| Formula | Space group | Method | Remark | Result |
|---|---|---|---|---|
| boron nitride | R3m, no. 160 | r²SCAN+rVV10 | - | minimum energy separation to the next conduction band for states near the CBM 1.41 eV; smallest principal value of the conduction-band effective mass tensor 0.43 m₀; m*_e along the heaviest axis 0.67 m₀; absolute CBM offset between spin channels 0.00 eV; interband spacing to the next-higher band at the electron band edge 1.59 eV; minimum splitting between the top two valence bands near the VBM 0.00 eV |
| ordered In₀.₅Ga₀.₅F₃ | R3̄, no. 148 | r²SCAN+rVV10 | or more | minimum energy separation to the next conduction band for states near the CBM 5.00 eV; interband spacing to the next-higher band at the electron band edge 5.00 eV |